| Formula | Space group | System | Functional | Remark | Total magnetic moment per atom [μ_B/atom] |
|---|---|---|---|---|---|
| DyZnAl intermetallic | P-62m | - | mBEEF | - | 1.62 |
| Nb2MoCo intermetallic | Fm-3m | - | HISS | - | 0.31 |
| Fe8Si | I4/mmm | - | PBEsol | doubtful | 0.17 |
| Fe2Co2Pd intermetallic | I4/mmm | - | PBEsol | - | 1.78 |
| dysprosium copper silicide DyCuSi | P6_3/mmc | - | SCAN+rVV10 | - | 1.66 |
| tin iridium platinum oxide SnIrPtO6 | Cm | - | r2SCAN+D3(BJ) | - | 0.11 |
| U2O2Te | I4/mmm | - | HSE06 | - | 1.20 |
| tungsten manganese silicide WMn2Si | Fm-3m | (110) surface, 10.1 Å slab | r²SCAN | - | 0.41 |
| vanadium molybdenum oxide V2MoO6 | P4_2/mnm | (100) surface, 9.3 Å slab | r²SCAN | - | 0.33 |
| RhCo2Pt intermetallic | I-4m2 | - | HSE06 | - | 1.38 |
| Fe3Co2Ni3 intermetallic | P4mm | - | r²SCAN | - | 1.77 |
| NbV4Fe5 intermetallic | P4/mmm | (110) surface, 7.9 Å slab | PBEsol | - | 0.00 |
| VMn2Zn | P4/mmm | - | EV93 | doubtful | 0.74 |
| (010) In2CrTeO8 surface | Cmmm | 6.9 Å slab | MS0 | - | 0.17 |
| magnesium tin cobalt fluoride MgSnCoF6 | P312 | - | r²SCAN | - | 0.33 |
| PuOBr (plutonium(III) oxybromide) | P4/nmm | (100) surface, 6.1 Å slab | PBEsol | - | 1.67 |